Computed values

compound	space group	case	theory	result
BaSrZr2O6	Amm2	-	DFT-LDA	volume 14 Å³ per atom
In4Te5O	Cm	-	DFT (PBEsol)	formation energy -0.4 eV per atom
BiSbI6	-	sheet, -1% uniaxial strain along a shortest lattice vector	DFT-LDA	electron effective mass 0.31 electron masses
BaCd₂PSb	P3m1	-	DFT (PBEsol)	density 6.048 g/cm³; mean distance to the nearest neighbour 2.851 Å; lattice constant a 4.583 Å; lattice constant c 7.771 Å; mean distance from the Ba site to its 12 nearest neighbours 3.637 Å